We ran optPBE-vdW on the (10-10) surface plane of Ga2Pd4ScMg (R-3m) (5.1 Å film) and found that its density of states within about 0.2 eV of the Fermi energy is 0.495 states/eV per atom. When neutral Nb on the Ga site (Nb(Ga)) in GaRu4Nb3 (R-3m) (32-atom cell) is calculated with GGA-PBEsol, the density of states within about 0.4 eV of the Fermi energy is 0.821 states/eV per atom.